Computed values

Within r2SCAN, polar orthorhombic (Pca21) Hf0.5Zr0.5O2 with Y on 6.25% of the cation sites and Ta on 6.25% of the cation sites ((001) film at -2% biaxial strain, one quasi-random Hf14Zr14Y2Ta2O64 cell, uniform polarization reversal with the polar and spacer layers swapping roles) (remark: not checked against measurements) is found to have a polarization switching barrier of 56.2 meV per formula unit, a total energy change on polarization reversal with the dopant configuration frozen of -2.4 meV per formula unit and a half of the polarisation reversal 2P_s along the c-axis of 57.9 μC/cm2.